[r2SCAN] LiF (lithium fluoride) (space group Fm-3m, cubic), in tension along [110], other stresses relaxed (remark: past the first instability in r2SCAN): transverse strain ε⊥ orthogonal to [001] and the load under an applied tensile strain of 15% = 0.2 %, transverse strain ε⊥ orthogonal to [001] and the load under an applied tensile strain of 17.5% = 0.5 %, transverse strain ε⊥ orthogonal to [001] and the load under an applied tensile strain of 20% = 0.9 %, transverse strain ε⊥ orthogonal to [001] and the load under an applied tensile strain of 22.5% = 1.2 %, transverse strain ε⊥ orthogonal to [001] and the load under an applied tensile strain of 25% = 1.6 %, transverse strain ε⊥ orthogonal to [001] and the load under an applied tensile strain of 27.5% = 2.3 %